Calculated properties

1. m-hafnium(IV) oxide, Ba_Hf–S_O, charge -1, spin 1/2, on the O site with 3 Hf at a mean 2.08 Å, about C1 symmetry, nucleus: S with 2 O at 2.31 to 2.54 Å, 3 Hf at 2.45 to 2.71 Å and 1 Ba at 2.97 Å, part of the defect and with the most spin: r2SCAN on HSE06 geometries (remark: this charge is never the stable one; the isotropic part lacks core polarization) isotropic hyperfine parameter a for ³³S 55.1 MHz, anisotropic ³³S hyperfine parameter b (A∥ = a + 2b) 58.2 MHz